{"formula": "hydroxylated monoclinic ZrO2(-111), with 4.5 bridging OH per nm²", "case": "W atom (bonded to 6 F, and to 2 O of the surface) of intact adsorbed WF6, coverage 0.75 per nm²", "xc": "r²SCAN on r²SCAN+rVV10 geometries", "remark": "a bond of the surface opens; less sure, as electrons probably drifted into a level that the hole pulls down", "final-state Bader charge of W, including the core-hole charge [e]": 3.11, "Bader electrons gained by the adsorbate upon core-hole creation (overestimates the charge transfer)": 0.64}
{"formula": "W_i in amorphous TiO2", "case": "q = +6, mean over supercells", "xc": "r2SCAN", "remark": "a learned potential made the glass", "Bader charge of W in the initial-state minimum before the hop [e]": 3.10, "net spin moment at the start of migration [μB]": 0.0, "dNN(W) in the initial state of migration [Å]": 1.75, "elastic strain energy of the glass network at the start of migration [eV]": 12.52}